Simulation summary

SnSb2Se2Te2 [R3m, no. 160] / LDA (remark: doubtful: it includes the strain energy of another functional's geometry) / formation energy -0.16 eV per atom
MgY2Al7 [P-4m2, no. 115] / PBEsol / formation energy -0.23 eV per atom
HfCrAg [P4/nmm] / MACE-MPA-0 (machine-learned potential) / formation energy 0.04 eV per atom
MgZn2As2 [P-3m1, no. 164] / HSE06 (remark: doubtful: it includes the strain energy of another functional's geometry) / formation energy -0.44 eV per atom